Formula, Symmetry, System, observed, Method, Remark, Result
rock-salt SbSc(001) slab, "Fm-3m, #225", 8.8 Å film, -, PET-OMat-S (machine-learned potential), -, surface energy 0.5 J/m2
rucklidgeite (PbBi2Te4), R-3m, "sheet, 1 layer", -, r²SCAN+rVV10, -, cleavage energy 0.3 J/m2
zinc-blende ZnS, F-43m, "Cu substituting for Zn, 25% Cu", "undoped ZnS (cubic, F-43m): band gap = 3.8 eV (single crystal)", r²SCAN+rVV10, "doubtful: the cells may be in different spin or electronic states, so their differences needn't come from the stated change", calculated widest gap near the Fermi level 2.361 eV
NaLiGaH2, I4mm, "Zn substituting for Ga, 1 in 5", -, DFT-PBE, doubtful, mean distance from the doped site to its nearest neighbour 1.856 Å
ordered Ba0.5Sr0.5TiO3, "R3m, #160", "V_O^{0} center (6-fold site), 30-atom cell", -, DFT-PBE, "doubtful: the moment doesn't fit the electron count, so bands are partly filled on this k-mesh", net spin moment of the cell 0.792 μB; largest spin moment on one atom 0.092 μB
Ba2N, R-3m, -, -, DFT-PBEsol, -, density of states within about 0.2 eV of the Fermi level 0.636 states/eV per atom; mean Fermi velocity 2.944 10⁵ m/s
ordered CdS0.4Se0.2Te0.4, "R3m, #160", -, -, Stillinger-Weber (force field), -, volume 29 Å³/atom
Si4TaZr, "F222, #22", -, -, DFT-PBEsol, -, lattice constant a 4.925 Å; lattice constant b 8.433 Å; lattice constant c 8.771 Å; density 7.011 g/cm³; mean distance to the nearest neighbour 2.590 Å; shortest distance between two atoms 2.565 Å
ordered Hg0.5Zn0.5S0.75Se0.25(11-20) slab, "P3m1, #156", 10.2 Å film, -, DFT-PBE, -, electron affinity 4.5 eV
ordered CdS0.5Se0.5(11-20) slab, "R-3m, #166", 3.9 Å film, -, DFT-PBEsol, -, surface energy 0.4 J/m2
MgZnO2, Cm, "neutral O vacancy (site 2 of 6), 36-atom cell", -, DFT-PBEsol, -, mean outward shift of the defect site's first shell of neighbours -0.044 Å; largest shift of a host atom 0.289 Å
Co3Nb(0001) slab, "P63/mmc, #194", 6.2 Å film, -, rSCAN, -, density of states within about 0.2 eV of the Fermi level 1.652 states/eV per atom
CrN, "I4/mmm, #139", "V_N^{0} center, 32-atom cell, Cr-rich", -, MACE-MPA-0 (machine-learned potential), -, formation energy -0.9 eV
zinc-blende SeZn(110) slab, "F-43m, #216", 8.0 Å film, "ionisation energy = 6.82 eV ((110) face, photothreshold)", DFT-PBEsol, -, ionization potential 5.7 eV
GeSb2Se4, R-3m, -, -, DFT-r2SCAN, -, density of states within about 0.4 eV of the Fermi level 0.388 states/eV per atom
ordered HgSe0.5Te0.5(11-20) slab, "R3m, #160", 6.7 Å film, -, PBE+D3, -, electron affinity 3.8 eV